First-principles data

the aqueous oxidation of the Si-Sb bond of SiH2(OH)-SbH2 (a cluster model of antimony-doped silicon) by ClO⁻ (single-step oxidation in 1 M etchant, 3 extra water molecules treated explicitly) was studied in ωB97M-V/SMD//B3LYP-D4 (remark: this method missed its lab check; only the oxidant's O transfer was searched, and its Cl transfer may be much faster), where its gas-phase electronic part of the Gibbs energy barrier at 25 °C equals -68.1 kJ/mol, its continuum solvation part of the Gibbs energy barrier at 25 °C equals 39.8 kJ/mol, its zero-point part of the Gibbs energy barrier at 25 °C equals 9.8 kJ/mol, its thermal enthalpy part of the Gibbs energy barrier at 25 °C equals 0.2 kJ/mol and its entropic (-TΔS) part of the Gibbs energy barrier at 25 °C equals 54.0 kJ/mol.
Within ωB97M-V/C-PCM//B3LYP-D4, the Ge-Ge bond oxidation of GeH(OH)2-GeH3 (germanium cluster model) by H2O2 with HCl in aqueous solution (stepwise oxidation mechanism, with 3 additional explicit waters, etchant as a preformed complex at 1 M) (remark: this method missed its lab check; probably too high, as this functional overestimates saddles with a long O-O bond) is found to have a Gibbs energy of the second transition state relative to the separated reactants (Ge-O forms, Ge-Ge breaks, O-O breaks and H transfer, 25 °C) of 140.4 kJ/mol.
gaseous CuF(dmap) (name: (1-dimethylamino-2-propoxo)fluorocopper) was studied in binary-encounter-Bethe (BEB) theory on G0W0 levels//ωB97X-D3(BJ) (remark: not checked against measurements), where its electron-impact ionization rate coefficient (Maxwellian electrons, kT = 2 eV) equals 3.3e-16 m³/s, its electron-impact ionization rate coefficient (Maxwellian electrons, kT = 3 eV) equals 2.9e-15 m³/s, its electron-impact ionization rate coefficient (Maxwellian electrons, kT = 5 eV) equals 2.1e-14 m³/s and its electron-impact ionization rate coefficient (Maxwellian electrons, kT = 10 eV) equals 1.2e-13 m³/s.
Fluorine interstitial migration in N2TaTi [I41/amd, tetragonal] (along the axis of easiest diffusion, little anisotropy) was studied in r2SCAN+rVV10 + harmonic transition-state theory on rescaled r2SCAN geometries and vibrations (remark: not checked against measurements; the real crystal is probably full of vacancies, unlike this ideal one; most of the impurity would be trapped at vacancies, so a measured diffusivity would be lower), where its log10 of the diffusivity in m²/s (100 °C) equals -20.6, its log10 of the diffusivity in m²/s (400 °C) equals -14.5, its log10 of the diffusivity in m²/s (800 °C) equals -11.6, its activation energy of diffusion (Arrhenius slope at 400 °C) equals 1.04 eV and its log10 of the diffusion prefactor D0 in m²/s (400 °C) equals -6.7.